At the HISS level, interstitial H near the HfO2/GaAs(110) interface (1.7 Å into the amorphous HfO2 from interface 2, the lower (110) face of GaAs against HfO2, bonded to 1 O at charge +1, bonded to 1 Ga + 1 Hf at charge -1) (remark: one site in one model; the H stays a proton, with its electrons on the stack's own atoms; its depth differs with its charge; the same calculation in HSE06 missed its lab check) shows a U_eff = E(q+1) + E(q−1) − 2E(q) at q = 0 of -1.34 eV. At the r²SCAN ΔSCF on r²SCAN+rVV10 geometries level, an O atom (in HO2; bonded to H and O) of reacted O2 (turned into HO2 (with H from the slab, on Si)) on α-cristobalite SiO2(101) surface carrying 4.9 Si-H per nm² (coverage 0.61 per nm²) (remark: not checked against measurements; other products may be lower; less sure, as electrons probably drifted into a level that the hole pulls down) shows an oxygen 1s core-electron binding energy shift (ΔCEBE) from O bonded to 2 H in gaseous H2O of -0.15 eV and an O 1s BE shift due to final-state effects, referenced to O with 2 bonded H neighbors in H2O vapor of -2.28 eV. At the PBEsol ΔSCF on HSE06 geometries level, an O atom (bonded to 2 In at 2.11 to 2.16 Å and 2 Hf at 2.20 to 2.25 Å; 2.4 Å from the defect's centre; 0.2 Å into the amorphous In2O3 from the interface) at an O vacancy (charge 0; 1.3 Å into the amorphous In2O3 from the interface) in a stack of all-amorphous HfO2-on-In2O3 stack (remark: atoms' shifts narrowly missed their lab check; one small model of the interface) shows a ΔBE (O 1s, same atom, with defect minus without) of 0.24 eV, an initial-state O 1s binding energy shift relative to the same atom in the defect-free structure of 0.41 eV and an O 1s ΔBE, final-state part (with defect minus without, same atom) of -0.17 eV. At the r2SCAN level, oxygen in an interstitial position in InP (charge 0, C1 but nearly Cs symmetry, atom: the defect's O, with 1 P and 1 In as neighbours) (remark: the defect has a further local mode, which wasn't calculated) shows an ωE (stiffest axis, all other atoms clamped) of 836 1/cm, a ν̃_E (intermediate-stiffness axis, all other atoms fixed) of 276 1/cm and a lowest principal Einstein frequency of the atom with the rest of the lattice held fixed of 117 1/cm.